Calculated properties

orthorhombic IrSi, sheared by +6.75% between the [100] and [010] axes | MACE-MPA-0 (machine-learned potential) (remark: without LO-TO splitting) | highest-frequency Γ mode without LO–TO splitting 445 cm⁻¹